DFT results

HgTeSe2, As substituting for Se in a sheet, 1 in 24 / HSE12 / electron affinity: 5.36 eV
rhombohedral ZrSHBr (R3m, rhombohedral), sheet, 2 layers thick / r²SCAN+D3(BJ)-ATM (remark: doubtful) / electron affinity: 6.11 eV
orthorhombic GaSBr (Pmn2_1, orthorhombic), sheet, 1-layer-thick film / DFT (LDA) / electron affinity: 3.95 eV
tetragonal MgMnCu2S4 (100) surface (I-42m, tetragonal), d_slab = 8.0 Å / DFT-r2SCAN / electron affinity: 4.84 eV
monoclinic ordered Ga0.5Al0.5As0.25Sb0.75 (010) surface (Cm, monoclinic), d_slab = 4.3 Å / rMS-RPBEl / electron affinity: 3.54 eV
orthorhombic Mg3Sn5O8 (Cmm2, orthorhombic), sheet, 1-layer-thick film / HLE17 (remark: doubtful) / electron affinity: 2.89 eV
trigonal CaCu2S2 (11-20) surface (P-3m1, trigonal), d_slab = 3.8 Å / DFT-r2SCAN / electron affinity: 2.34 eV
BaCa2P2 (P-3m1), (10-11) surface, 7.2 Å film / vdW-DF2 / electron affinity: 2.38 eV
cubic Cs2NaCrF6 (110) surface (Fm-3m, cubic), d_slab = 9.2 Å / HSEsol / electron affinity: 1.70 eV
double perovskite Sc2MnNiO6 (010) surface, d_slab = 8.0 Å / DFT-PBEsol (remark: not the ground state) / electron affinity: 5.02 eV
monoclinic ordered Mg0.4Cd0.6S0.4Se0.6 (010) surface (Cm, monoclinic), d_slab = 8.4 Å / DFT-PBEsol / electron affinity: 4.04 eV
Ag2O3 (Fdd2), (110) surface, 16.2 Å film / DFT-PBEsol / electron affinity: 6.15 eV
MgZrN2, (001) film, ~11 Å thick ({11-20} of the parent hexagonal lattice), outermost Mg replaced by Cd / DFT-r2SCAN / electron affinity: 2.38 eV
VAlF5 (Immm), (001) surface, 3.8 Å film / DFT-r2SCAN / electron affinity: 6.41 eV
monoclinic AgGaP2S6 (C2, monoclinic), sheet, 1-layer-thick film / N12-SX / electron affinity: 3.91 eV
orthorhombic ordered Rb0.6Li0.4I (010) surface (Immm, orthorhombic), d_slab = 9.1 Å / HISS / electron affinity: 1.74 eV